{"compound": "defect complex of an oxygen vacancy and an added chlorine atom near the a-HfO2/a-In2O3 heterointerface", "system": "2.0 Å into the amorphous HfO2 from interface 1", "method": "HISS", "remark": "one site in one model; a metastable level in HSE06; the same calculation in HSE06 missed its lab check", "thermodynamic transition level ε(+2/+1) relative to the valence band maximum of amorphous In2O3 [eV]": 1.42}